| Crystal | Symmetry | System | Method | net Bader charge of hydrogen [e] | Nearest H–Al separation [Å] | Elongation along the sheet normal [Å] |
|---|---|---|---|---|---|---|
| Al (aluminum) | Fm-3m | cleavage fracture along a (111) sheet of H_i defects, H in the uncleaved crystal, H areal density 3.63 nm⁻², i.e. 1 per 4 primitive 2D cells, uncharged cell, interlayer spacing 2.30 Å at the cut | r²SCAN | -1.22 | 1.828 | 0.05 |